DFT results

hafnium tantalum arsenide HfTaAs₂ (space group P6̄m2) by r2SCAN+rVV10 → mean atomic volume 18.4 Å³ per atom